Computed values

Within PBE, MgHf2Al3 in P63/mmc, no. 194 is found to have an enthalpy of formation of -0.30 eV per atom.

Hf2BeAl3 in P63/mmc was studied in r2SCAN, where its net spin moment equals 0.00 μ_B/atom.

LuTa3B8 in P6/mmm was studied in r2SCAN, where its cell volume per atom equals 9.5 Å3/atom.

Within r2SCAN, Ba3Al2P4 in C2/c is found to have a cell volume per atom of 28.0 Å3/atom.

Within HSE06, ZnGaZrN3 in R3m is found to have a computed electronic band gap of 3.06 eV.

Within PBE+D3, (S2Cl3)2(SO4) in C2, no. 5 is found to have a computed min. direct gap of 2.02 eV.

Within r²SCAN+rVV10, Na2Mn3C9Cl8 in P-3m1, no. 164 (remark: the magnetic order is undecided) is found to have a net spin moment of 0.23 μ_B/atom.

Cs2RbCoF6 in Fm-3m, no. 225 (species: H2O) was studied in r²SCAN+U, where its exothermicity of the H2O uptake reaction equals 0.64 eV per molecule and its relative mass taken up as H2O in the first step equals 0.0 %.